Computed values

monoclinic hafnium dioxide, Cu interstitial, charge 0, spin 1/2, about C1 symmetry, nucleus: Cu with 4 O at 1.95 to 2.37 Å and 4 Hf at 2.57 to 2.74 Å, part of the defect and with the most spin by HSE06 hybrid DFT (remark: transition-metal guests' couplings missed their lab check; this charge is never the stable one) => ⁶³Cu isotropic hyperfine constant 1994 MHz, dipolar ⁶³Cu hyperfine coupling A_dip (A∥ = A_iso + 2A_dip) 41.6 MHz